* As replacing Ge or Si at the interface of SiO2 grown on Si0.75Ge0.25(001), 1.66×10¹⁴ per cm²: HSE06 (remark: a nearly equal site gives another shift; energies inside the oxide are probably several eV too high; an idealized interface; this method failed its lab check) energy relative to the main interface site (in place of Ge, in the interior of Si0.75Ge0.25) -0.11 eV, energy relative to the main interface site (in place of Si, in the second atomic layer of Si0.75Ge0.25) 0.05 eV, energy relative to the main interface site (in place of Ge, in the second atomic layer of Si0.75Ge0.25) 0.00 eV, energy relative to the main interface site (in place of Si, in the interior of SiO2) 6.16 eV
* interfacial aluminum impurity on silicon lattice sites, CoSi2(110) on Si(110), 1.59×10¹⁴ per cm²: r2SCAN (remark: the contact is strongly strained; an idealized interface; this method failed its lab check) energy relative to the main interface site (in place of Si, in the interior of CoSi2) 0.32 eV